DFT results

HSE06 hybrid DFT gives PtBa5Se4 [I4/mmm, no. 139] a computed energy band gap of 1.88 eV. r2SCAN+rVV10 predicts that Sr2CuO2IBr [I4mm] has an electron mass m* in the basal (ab) plane of 0.74 m₀. r2SCAN meta-GGA predicts that CrK2Te3O12 [C2/m, no. 12] has an abs(m_spin) on Cr (SOC) of 1.63 μB. r2SCAN meta-GGA predicts that AgAuGa [P-6m2] has a real part of the relative permittivity at 633 nm of -19 and a dielectric loss factor ε″ at 633 nm wavelength of 21. r2SCAN meta-GGA gives IrBa3O7 [P4/mbm, no. 127] an average Bader volume per Ba atom of 23.0 Å^3, an average Bader volume per Ir atom of 9.5 Å^3 and an average Bader volume per O atom of 13.6 Å^3. r2SCAN meta-GGA gives PbSrSiO4 [P212121, no. 19] an average Bader volume per Sr atom of 16.2 Å^3, an average Bader volume per Pb atom of 22.7 Å^3, an average Bader volume per Si atom of 2.8 Å^3 and an average Bader volume per O atom of 15.2 Å^3. r2SCAN+rVV10 gives InY6As2Se3 [C2/m, no. 12] a compression modulus of 75 GPa. r2SCAN meta-GGA gives Mn6AlGe [Pm-3] an electronic density of states at the Fermi level N(EF) of 0.56 per eV per atom. r2SCAN meta-GGA gives full-Heusler SnCaLi2 an imaginary dielectric function ε2 (interband only) at 0.5 eV of 7.4, an imaginary dielectric function ε2 (interband only) at 0.75 eV of 7.7, an imaginary dielectric function ε2 (interband only) at 1 eV of 8.0, an imaginary dielectric function ε2 (interband only) at 1.25 eV of 8.2, an imaginary dielectric function ε2 (interband only) at 1.5 eV of 8.7 and an imaginary dielectric function ε2 (interband only) at 2 eV of 11. r2SCAN meta-GGA gives RbMgCO3F [P-62m, no. 189] an average Bader volume per Rb atom of 23.7 Å^3, an average Bader volume per Mg atom of 4.6 Å^3, an average Bader volume per C atom of 3.5 Å^3, an average Bader volume per O atom of 15.2 Å^3 and an average Bader volume per F atom of 14.9 Å^3. r2SCAN meta-GGA gives Sn3PtSr2 [Fmmm, no. 69] a real part of the relative permittivity at 633 nm of 1.4 and a dielectric loss factor ε″ at 633 nm wavelength of 20. r2SCAN meta-GGA gives Al4PtSi [P4/mmm, no. 123] a ΔEf of -0.50 eV per atom. r2SCAN with spin–orbit coupling gives Li3AgBr4 [Pmn21] a VB spin splitting of 0.00 meV and a spin splitting ΔCB of 0.00 meV. r2SCAN meta-GGA predicts that InCrSc2C [P4/mmm, no. 123] has a largest sphere-integrated spin magnetisation of 2.58 μB. r2SCAN+rVV10 predicts that Y3Sb2S [Immm, no. 71] has a 4d orbital population per Y atom (occupied states) of 2.0, a 5s orbital population per Sb atom (occupied states) of 1.5, a centre of gravity of the occupied Sb 5s states with respect to the Fermi energy of -9.86 eV, a 5p orbital population per Sb atom (occupied states) of 3.9, a centre of gravity of the occupied Sb 5p states with respect to the Fermi energy of -2.95 eV and a 3p orbital population per S atom (occupied states) of 4.7. r2SCAN meta-GGA gives Rh3SrSi2 [Imma, no. 74] a Sr 4d projected DOS at the Fermi level (states/eV per Sr atom) of 0.15, a Rh 4d projected DOS at the Fermi level (states/eV per Rh atom) of 0.36 and a Si 3p projected DOS at the Fermi level (states/eV per Si atom) of 0.27. r2SCAN+rVV10 gives Pd2Cs3Cl7 [I4/mmm, no. 139] a first-neighbor distance r(Pd–Cl) of 2.49 Å and a first-neighbor distance r(Cs–Cl) of 3.46 Å. r2SCAN with spin–orbit coupling predicts that BiCa2NaCl8 [P2/m, no. 10] has a VB spin splitting of 0.00 meV, a valence-band spin-splitting strength αv of 0.00 eV Å, a spin splitting ΔCB of 0.00 meV and a conduction-band spin-splitting coefficient α of 0.00 eV Å. r2SCAN meta-GGA gives YPd4Al3 [R-3m] a real part of the relative permittivity at 633 nm of -13 and a dielectric loss factor ε″ at 633 nm wavelength of 9.6. r2SCAN+U shifted to the HSE06 gap predicts that chromium niobate (CrNbO4) [P2/c, no. 13] has a b-axis refractive index at 589 nm of 2.32, a n(589 nm) at 13° from the a axis of 2.41 and a n(589 nm) at 14° from c of 2.44. r2SCAN meta-GGA predicts that NbPdAuZn [P4mm] has a wavelength at the reflectance minimum of 450 nm and a R at the reflectance dip of 42 %. r2SCAN+rVV10 predicts that Bi2Te3 [R3m] has an energy separation between the two highest valence bands of 0.71 eV. r2SCAN+rVV10 gives Bi3BaSb [P-1, no. 2] an average Bader volume per Ba atom of 29.3 Å^3, an average Bader volume per Bi atom of 35.7 Å^3 and an average Bader volume per Sb atom of 38.4 Å^3. r2SCAN meta-GGA gives MgNaRbO2 [C2/c, no. 15] a first-neighbor distance r(Mg–O) of 1.98 Å, a first-neighbor distance r(Na–O) of 2.29 Å and a first-neighbor distance r(Rb–Na) of 2.94 Å.